Calculated properties

hydrogen interstitial close to the amorphous Al₂O₃/amorphous InGaZn₄O₇ interface, d = 0.8 Å from interface 1 into a-Al₂O₃, bonding: 1 O (q = +1), 1 Ga (q = -1), EF = VBM of a-InGaZn₄O₇, reference: molecular H₂ by HSE06 (remark: one site in one model; not checked against measurements) -> E_form(q = +1) -2.71 eV
Ir(111) with adsorbed NHN by optB88-vdW//rev-vdW-DF2 (remark: the same calculation in rev-vdW-DF2 missed its lab check) -> formation energy relative to NH₃(g) and H₂(g) 1.49 eV
Ru(101̄1) with adsorbed CH₃CH₂CH by optB88-vdW//rev-vdW-DF2 (remark: the same calculation in rev-vdW-DF2 missed its lab check; some starts fell apart, so it may be short-lived) -> formation energy relative to CH₄(g) and H₂(g) 1.30 eV
Rh(211) with adsorbed CH₃O by optB88-vdW//rev-vdW-DF2 (remark: the same calculation in rev-vdW-DF2 missed its lab check) -> reaction energy to form it from the gases CH₄, H₂O and H₂ 0.31 eV
Ni(111) with adsorbed CH₃N(CH₃)CH₂CN(CH₃)CH₃ by RPBE//rev-vdW-DF2 (remark: the same calculation in rev-vdW-DF2 missed its lab check) -> reaction energy to form it from the gases CH₄, NH₃ and H₂ 8.24 eV
a-In-Ga-Zn-O (In:Ga:Zn = 1:1:2) containing an Cl_i defect, where the charge -1 state is a chloride ion with Cl bound to one Zn at 2.31 Å and another at 2.62 Å, Fermi energy at the conduction band edge, relative to half a Cl₂ molecule by DD-PBE0 (remark: a learned potential made the glass; not checked against measurements; one site in one model) -> E_form, charge state -1 -1.42 eV
Mo(CO) adsorbed on Mo(110) by rev-vdW-DF2 (remark: this method missed its lab check) -> formation energy ΔEf with respect to solid molybdenum and gaseous CH₄, H₂O and H₂ 1.69 eV
a-In-Ga-Zn-O (In:Ga:Zn = 3:2:1) containing an F_i defect, at a site where it rests at charge -1 as a fluoride ion, with F bonded to Ga at 2.04 Å, Zn at 2.22 Å, In at 2.26 Å, Fermi level at the conduction band minimum, against ½F2 by HISS (remark: a learned potential made the glass; not checked against measurements; one site in one model) -> E_form, charge state -1 -3.74 eV
a-In-Ga-Zn-O (In:Ga:Zn = 1:2:1) containing an F_i defect, fluoride site in the -1 state, F bound to 2 Ga (1.94, 2.03 Å), EF at the CB edge, ref. ½F₂ by r2SCAN (remark: a learned potential made the glass; not checked against measurements; one site in one model) -> E_form, charge state -1 -3.66 eV
SiIOCH(CH2N(CH3)2)(CH3) adsorbed on Ni/Si-terminated NiSi(111) by optB88-vdW//rev-vdW-DF2 (remark: the same calculation in rev-vdW-DF2 missed its lab check) -> formation energy (against CH4(g), NH3(g), H2O(g), SiH4(g), HI(g) and H2(g)) 1.19 eV
CHCHCC adsorbate on CoSi₂(111), Si-terminated by optB88-vdW//rev-vdW-DF2 (remark: the same calculation in rev-vdW-DF2 missed its lab check) -> formation energy relative to CH₄(g) and H₂(g) 5.97 eV
TiCp adsorbed on Al-terminated γ-TiAl(110) by r²SCAN+rVV10//rev-vdW-DF2 (remark: the same calculation in rev-vdW-DF2 missed its lab check; the energy of spin polarization is rev-vdW-DF2's; the slab's lower magnetic state isn't used) -> formation energy w.r.t. Ti(s) + CH₄(g) + H₂(g) 4.36 eV
adsorbed SiHN(CH₃)₂ on the Si-terminated (011) facet of IrSi (axes chosen so that b < a < c) by r²SCAN+rVV10//rev-vdW-DF2 (remark: the same calculation in rev-vdW-DF2 missed its lab check) -> formation energy (gas-phase reference states: CH₄, NH₃, SiH₄, H₂) -0.92 eV
O-site Cl dopant in a-InGaZnO₄, on the oxygen site formerly bound to zinc at 1.97 Å, gallium at 2.01 Å and indium at 2.11 and 2.54 Å, Fermi energy at the conduction band edge, with respect to ½Cl₂ and ½O₂ by r2SCAN (remark: a learned potential made the glass; not checked against measurements; one site in one model) -> E_form, charge state +1 1.30 eV
a-InGaZnO (In:Ga:Zn = 4:1:1) with one O atom replaced by N, parent site O, CN = 4: Ga 2.07 Å, In 2.18 Å, In 2.19 Å, In 2.20 Å, Fermi level: CBM, references: ½N₂, ½O₂ by HISS (remark: a learned potential made the glass; not checked against measurements, and a related check on crystals missed; a single hole may be bound too weakly; one site in one model) -> E_form, charge state 0 5.10 eV
O interstitial defect near the interface between SiO₂ and the underlying Si₃N₄, 1.9 Å into the amorphous SiO2 from interface 1, bonded to 2 Si at charge +2, bonded to 2 Si at charge -2, Fermi level at the VBM of amorphous Si3N4, against O2 molecules by HSE06 (remark: one site in one model; includes a wider rearrangement of the stack; not checked against measurements) -> E_form(q = -2) 3.78 eV